Calculated properties

* BaMn(CO₃)₂ in R-3: PBEsol+U+V d-orbital contribution to the valence band maximum from PBEsol+U+V 6 %, average linear-response Hubbard U 7.19 eV, average metal–ligand intersite Hubbard V from linear response 1.28 eV
* CoZrF₆ in P-1: PBEsol+U+V d-orbital contribution to the valence band maximum from PBEsol+U+V 50 %, average linear-response Hubbard U 7.78 eV, average metal–ligand intersite Hubbard V from linear response 1.24 eV